{"compound": "Nb4W2CoCu", "space_group": "R-3m", "method": "DFT (PBEsol)", "cell volume per atom [Å³ per atom]": 15.6}